First-principles data

compound & space group & system & functional & remark & result & experiment \\
\hline
cubic cesium cadmium mercury chloride (Cs$_2$CdHgCl$_6$) & Fm-3m & - & r2SCAN & doubtful & direction-averaged hole mass m$_h$ (harmonic mean) 0.595 m₀ & - \\
SrAlSn & P63/mmc & on the lattice of SrGaSn & r2SCAN & without LO-TO splitting & highest Γ-point phonon frequency 302 cm⁻¹ & - \\
monoclinic titanium platinum nickel silicide (Ti$_4$Pt$_3$NiSi$_8$) & Pm & uniaxial [001] strain of -2% & PBE & - & electronic density of states near the Fermi level (within about 0.4 eV) 0.583 states/eV per atom; total energy per atom referenced to zero strain 2.509 meV atom⁻¹; uniaxial stress (tension positive) -2.766 GPa & - \\
1T-TiSe$_2$ & P-3m1 & (0001) plane strained biaxially by -2% & rev-vdW-DF2 & without LO-TO splitting & highest Γ-point phonon frequency 308 cm⁻¹ & - \\
rhombohedral AgBiSbI & R3m & - & MACE-MPA-0+D3(BJ) (machine-learned potential) & - & K$_0$ 26 GPa & - \\
AgTe2Se & I4/mmm & - & SCAN & doubtful & electronic density of states near the Fermi level (within about 0.2 eV) 0.501 states/eV per atom & - \\
tetragonal rubidium nitride (RbN$_3$) & P4/mmm & - & PET-OMAD-S (machine-learned potential) & - & lowest zone-center optical phonon frequency (negative if imaginary) 100.2 cm⁻¹ & - \\
monoclinic Co$_3$RuSiGe & Pm & - & SevenNet-0 (machine-learned potential) & - & G$_{Hill}$ 47.04 GPa; Young's modulus (Voigt–Reuss–Hill average) 130.2 GPa & - \\
tetragonal cadmium mercury selenide (Cd$_4$HgSe$_5$) & I-4m2 & (100) plane strained biaxially by +1% & LDA & doubtful: the gap is so narrow that the bands may be crossed or inverted & theoretical min. direct gap 0.126 eV & - \\
YSc2Al2N5 & Imm2 & - & PET-MAD-S 1.6+D3(BJ) (machine-learned potential) & without LO-TO splitting & highest Γ-point phonon frequency 757 cm⁻¹ & - \\
GeO2 & C2/c & - & PBEsol & - & enthalpy of formation -1.59 eV per atom & GeO2 (amorphous): formation enthalpy -128.3 kcal/mol (298 K, glass) \\
hcp Fe & P6$_3$/mmc & +1.5% (0001) biaxial strain, out-of-plane dimension fixed & optB88-vdW & - & lowest zone-center optical phonon frequency (negative if imaginary) 225.6 cm⁻¹ & - \\
tetragonal intermetallic MoNi & P4/mmm & - & LDA & - & volume 12.5 Å^3/atom & - \\
CaSO4 & F-43m & at 2 GPa & SCAN & doubtful: the differences between the cells may be largely numerical noise or rounding & CBM effective mass 0.72 m₀ & - \\
orthorhombic SnSiO$_4$ & Cmmm & uniaxial [100] strain of -0.8% & PBE0@PBE & - & theoretical min. direct gap 4.839 eV & - \\
rhombohedral lead zirconium tin oxide (Pb$_2$ZrSnO$_6$) & R3m & (0001) plane strained biaxially by +1.6% & LDA & - & strain component in the direction normal to (0001) -1.353 % & - \\